DFT results

We ran DFT (PBE) on Sn$_{2}$MgSr$_{2}$BaO$_{8}$ (space group P$\bar{3}$m1) and found that its enthalpy of formation is -2.2 eV atom⁻¹.

When Al$_{2}$Sn (space group Pnnm) is calculated with DFT (PBEsol) (remark: doubtful: it includes the strain energy of another functional's geometry), the enthalpy of formation is 0.3 eV atom⁻¹.